{"compound": "YMg4Pd2", "space_group": "No. 136", "method": "r²SCAN", "per-atom electron population of the occupied Y(4d) states": 2.1, "centre of gravity of the occupied Y 4d states with respect to the Fermi energy [eV]": -2.03, "per-atom electron population of the occupied Pd(4d) states": 9.6, "centre of gravity of the occupied Pd 4d states with respect to the Fermi energy [eV]": -3.34}
{"compound": "Sr3La3Si4", "space_group": "Amm2", "method": "r²SCAN", "calculated band gap Eg [eV]": 0.00}
{"compound": "CaY(BO3)2", "space_group": "R-3", "method": "r²SCAN", "single-crystal elastic constant C11 [GPa]": 188, "single-crystal elastic constant C12 [GPa]": 84.5, "single-crystal elastic constant C13 [GPa]": 76.2, "single-crystal elastic constant C33 [GPa]": 110, "single-crystal elastic constant C44 [GPa]": 44.0, "single-crystal elastic constant C14 [GPa]": 21.5}
{"compound": "Pt2AuIn4", "space_group": "R-3m", "method": "r²SCAN", "platinum 5d density of states at the Fermi energy per eV per platinum atom": 0.22, "gold 5d density of states at the Fermi energy per eV per gold atom": 0.068, "indium 5s density of states at the Fermi energy per eV per indium atom": 0.087, "indium 5p density of states at the Fermi energy per eV per indium atom": 0.42}
{"compound": "Ta4MoMn", "space_group": "No. 123", "method": "r²SCAN", "remark": "metallic, and in good metals electrons carry most of the heat", "B/G": 2.50, "longitudinal speed of sound [km s⁻¹]": 4.87, "transverse sound velocity [km s⁻¹]": 2.49, "vm [km s⁻¹]": 2.78, "TD [K]": 327, "minimal lattice thermal conductivity (k_min) [W/(m·K)]": 0.85}
{"compound": "Dy3CoGaSe7", "space_group": "P63", "method": "r²SCAN", "electron band mass [m0]": 7.40}
{"compound": "Ba2SrF6", "space_group": "No. 71", "method": "r²SCAN", "electron band mass [m0]": 0.53}
{"compound": "CeOI", "space_group": "No. 129", "method": "r2SCAN+rVV10", "nearest-neighbour Ce–O distance [angstrom]": 2.36, "nearest-neighbour Ce–I distance [angstrom]": 3.45}
{"compound": "Rb3AcV2O8", "space_group": "No. 164", "method": "r²SCAN", "electron DOS effective mass [m0]": 2.8, "conduction band effective density of states Nc at 300 K [cm^-3]": 1.2e+20, "gap to the next-higher conduction band [eV]": 0.00, "effective hole mass [m0]": 6.7, "effective hole mass for density of states calculations [m0]": 17, "effective valence band density of states (300 K) [cm^-3]": 1.8e+21}
{"compound": "Zr2Fe3Ir", "space_group": "No. 166", "method": "r²SCAN", "per-atom electron population of the occupied Zr(4d) states": 3.1, "centre of gravity of the occupied Zr 4d states with respect to the Fermi energy [eV]": -2.52, "per-atom electron population of the occupied Fe(3d) states": 6.7, "centre of gravity of the occupied Fe 3d states with respect to the Fermi energy [eV]": -2.89, "per-atom electron population of the occupied Ir(5d) states": 8.0, "centre of gravity of the occupied Ir 5d states with respect to the Fermi energy [eV]": -3.68}
{"compound": "La4Cu4O4Se3S", "space_group": "No. 99", "method": "r²SCAN", "electron mass m* in the basal (ab) plane [m0]": 0.44, "effective electron mass in the c direction [m0]": 3.1}
{"compound": "Pr2TeS2", "space_group": "No. 164", "method": "r2SCAN+rVV10 shifted to the HSE06 gap", "static index of refraction (electronic only)": 2.62, "high-frequency dielectric constant ε∞": 6.86, "index of refraction n for 589 nm light": 2.84, "birefringence in the long-wavelength limit": 0.045, "optical anisotropy Δn (589 nm)": 0.069, "direct-transition absorption onset at α = 1 × 10⁴ cm⁻¹ [eV]": 2.88}
{"compound": "Ba2Au4ZnGa3", "space_group": "No. 115", "method": "r²SCAN", "nearest-neighbour Au–Ga distance [angstrom]": 2.65, "nearest-neighbour Au–Zn distance [angstrom]": 2.67, "nearest-neighbour Ba–Zn distance [angstrom]": 3.47}
{"compound": "Ba2GaSnAs", "space_group": "P21/m", "method": "r2SCAN+rVV10", "elastic shear modulus [GPa]": 17.1, "modulus of elasticity in tension [GPa]": 43.2, "Poisson ratio": 0.27, "ρ_calc [g/cm³]": 5.05, "bulk modulus (K) [GPa]": 30.1, "AU": 0.70}
{"compound": "Ti3CrRu4", "space_group": "No. 123", "method": "r²SCAN", "E_f [eV/atom]": -0.58}
{"compound": "MnMoF5", "space_group": "No. 15", "method": "r2SCAN+U", "effective valence band density of states (300 K) [cm^-3]": 1.8e+20, "valence-band separation Ev1 − Ev2 within the VBM spin channel [eV]": 0.14, "energy spacing ΔE between the α- and β-spin valence-band tops [eV]": 0.29}